Calculated properties

We ran r2SCAN on a neutral Ga-on-Ge antisite in La3FeGa3Ge2 (P31m) (27-atom cell) and found that its density of states within about 0.4 eV of the Fermi energy is 0.512 states/eV per atom.
We ran SOGGA on a neutral vacant platinum site (4-fold site) in tetragonal CaPt₂AlSi (P4/nmm) (supercell of 30 atoms) and found that its density of states within about 0.4 eV of the Fermi energy is 0.504 states/eV per atom.